Task: estimate the rev-vdW-DF2//r2SCAN+rVV10 result for the reaction O-H* + MoO2Cl2 → O-MoO2Cl* + HCl at a full inhibitor layer of trimethoxy(propyl)silane (bound by Si(nPr)(OMe)3 + H* → SiC5H13O2* + CH4O; 2.8 per nm²), less one molecule per cell, on OH-terminated amorphous SiO₂ (4.1 OH nm⁻²) (in-plane cell area 1.45 nm²) (remark: not checked against measurements; one patch of a glass that a learned potential made; the slab has a lower form).
Answer: transition-state energy referenced to the reactants at infinite separation 0.22 eV, transition-state energy relative to the adsorbed state 0.88 eV, adsorbed-product state energy with respect to the isolated reactants -0.46 eV and reaction energy from the separated reactants to the separated products -0.10 eV

Q: What does optB88-vdW//r2SCAN+rVV10 give for the reaction RuO4 → RuO3* + O* at a full inhibitor layer of acetylacetone (enol) (bound by Hacac → C5H7O2* + ½ H2; 2.5 per nm²), less one molecule per cell, on bare Ru(0001) (1.57 nm² cell) (remark: not checked against measurements)?
A: The transition-state energy referenced to the reactants at infinite separation is -4.35 eV and the inhibitor-induced shift in transition-state energy (inhibited minus uninhibited surface, each at its best site) is 0.21 eV.

Task: estimate the rev-vdW-DF2//r2SCAN+rVV10 result for the reaction N-H* + MoO2Cl2 → N-MoO2Cl* + HCl at a full inhibitor layer of 1,2,4-triazole (bound by triazole + NH2* → C2H2N3* + NH3; 3.4 per nm²) on NH₂/NH-terminated amorphous Si₃N₄ (4.3 NH₂/nm², 4.3 NH/nm²) (in-plane cell area 1.16 nm²) (remark: not checked against measurements; its edge-sharing tetrahedra may be unusually reactive; one patch of a glass that a learned potential made; the slab has a lower form).
Answer: transition-state energy referenced to the reactants at infinite separation 0.60 eV and transition-state energy relative to the adsorbed state 1.69 eV

Q: What does optB88-vdW//r2SCAN+rVV10 give for the reaction O-H* + HfCp(NMe2)3 → O-Hf(C5H5)(NMe2)2* + HNMe2 (HfCp(NMe2)3 = (cyclopentadienyl)tris(dimethylamido)hafnium) at a full inhibitor layer of 2,2,6,6-tetramethyl-3,5-heptanedione (enol) (bound by Hthd + OH* → C11H19O2* + H2O; 1.7 per nm²), less one molecule per cell, on OH-terminated amorphous HfO₂ (6.7 OH nm⁻²) (in-plane cell area 1.19 nm²) (remark: not checked against measurements; one patch of a glass that a learned potential made)?
A: The transition-state energy referenced to the reactants at infinite separation is -1.12 eV, the transition-state energy relative to the adsorbed state is 0.32 eV, the inhibitor-induced shift in transition-state energy (inhibited minus uninhibited surface, each at its best site) is 0.61 eV, the adsorbed-product state energy with respect to the isolated reactants is -1.90 eV and the reaction energy from the separated reactants to the separated products is -1.61 eV.